First-principles data

With DFT-r2SCAN, we obtain for Bi substituting for Cd in K2CaCdSb2 (space group P-4m2) (1 in 4) a unit-cell parameter a of 5.049 angstrom, a c-axis length of 8.430 angstrom, an average distance from the dopant site to its 4 nearest neighbors of 3.261 angstrom and a volumetric strain based on volume per atom of 3.000 %.
With DFT-r2SCAN, we obtain for LaSc3Al8 (space group P3m1) a unit-cell parameter a of 5.445 angstrom and a c-axis length of 8.956 angstrom.
With DFT-r2SCAN, we obtain for the Zr-Ir-Ga compound Zr₃IrGa₅ (space group #189) a unit-cell parameter a of 6.671 angstrom, a c-axis length of 4.045 angstrom, a density of 8.675 g/cm³, an average distance from each atom to its closest neighbor of 2.626 angstrom and a shortest interatomic distance d_min of 2.563 angstrom.
With DFT-r2SCAN, we obtain for Ga_Mg in wurtzite-stannite MgCu₂SiS₄ (1 in 4) a unit-cell parameter a of 7.629 angstrom, a cell length b of 6.369 angstrom, a c-axis length of 6.154 angstrom, an average distance from the dopant site to its 4 nearest neighbors of 2.501 angstrom and a volumetric strain based on volume per atom of 0.283 %.
With DFT-r2SCAN, we obtain for the Sr-Y-Ag-Zn compound Sr₉YAg₄Zn₂ (space group #8) (middle pair) a unit-cell parameter a of 15.60 angstrom, a cell length b of 11.94 angstrom, a c-axis length of 11.94 angstrom and a shortest Y–Y distance of 4.154 angstrom.
With DFT-r2SCAN, we obtain for Cl_S (next to 4 Cd) in cadmium mercury sulfide (CdHgS₂) (space group #156) (1 in 16) a unit-cell parameter a of 4.207 angstrom, a c-axis length of 13.69 angstrom, an average distance from the dopant site to its 4 nearest neighbors of 2.786 angstrom and a volumetric strain based on volume per atom of 1.964 %.
With DFT-r2SCAN, we obtain for Sc substituting for Te in α-TeO2 (space group P41212) (1 in 16) a unit-cell parameter a of 4.867 angstrom, a c-axis length of 7.521 angstrom, an average distance from the dopant site to its 4 nearest neighbors of 2.036 angstrom and a volumetric strain based on volume per atom of -1.435 %.
With DFT-HSE06, we obtain for copper aluminum sulfide (CuAlS₂) (space group #115) a unit-cell parameter a of 3.713 angstrom and a c-axis length of 5.401 angstrom.
With DFT-PBEsol, we obtain for gadolinium gold silicide (GdAu₂Si₂) (space group #139) a unit-cell parameter a of 4.232 angstrom, a c-axis length of 10.14 angstrom, a density of 11.10 g/cm³, an average distance from each atom to its closest neighbor of 2.571 angstrom and a shortest interatomic distance d_min of 2.295 angstrom. In the lab, it shows a = 4.244 Å (ThCr2Si2 type, X-ray powder diffraction).
With r²SCAN+D3(BJ), we obtain for Hf_Ti in titanium sulfide (TiS₃) (space group #11) (1 in 8) a unit-cell parameter a of 4.992 angstrom, a cell length b of 3.423 angstrom, a c-axis length of 8.795 angstrom, an average distance from the dopant site to its 8 nearest neighbors of 2.590 angstrom and a volumetric strain based on volume per atom of 1.425 %.
With DFT-r2SCAN, we obtain for Ga substituting for Zn in BaLaAu2Zn2 (space group P-3m1) (1 in 8) a unit-cell parameter a of 4.623 angstrom, a c-axis length of 8.355 angstrom, an average distance from the dopant site to its 3 nearest neighbors of 2.659 angstrom and a volumetric strain based on volume per atom of 0.211 %.
With DFT-r2SCAN, we obtain for S_As in Al₂PAs (space group #29) (1 in 8) a unit-cell parameter a of 6.813 angstrom, a cell length b of 6.829 angstrom, a c-axis length of 6.833 angstrom, an average distance from the dopant site to its 4 nearest neighbors of 2.479 angstrom and a volumetric strain based on volume per atom of -0.753 %.